Computed values

*HCHO → *HCO + *H over Ru(10-15) by r2SCAN+rVV10//rev-vdW-DF2 (remark: not checked against measurements) -> energy change of the surface reaction, each species adsorbed on its own -0.66 eV
*CH₂C(CH₂)OH → *CH₂C(CH₂)O + *H over Ir(111) by RPBE//rev-vdW-DF2 (remark: not checked against measurements) -> energy change of the surface reaction, each species adsorbed on its own -0.28 eV
bare molybdenum(110), reaction MeSH → CH3S* + H* (by C-H scission; MeSH = methanethiol), supercell area of 1.12 nm² by r2SCAN+rVV10 (remark: not checked against measurements) -> reaction energy with the products still adsorbed and the surface annealed, referenced to the separated reactants -2.32 eV
dissociation of adsorbed N₂ to 2 adsorbed N atoms on the Si termination of tetragonal MoSi₂(112) by rev-vdW-DF2 (remark: not checked against measurements; the surface itself rearranges) -> energy change of the surface reaction, each species adsorbed on its own -1.78 eV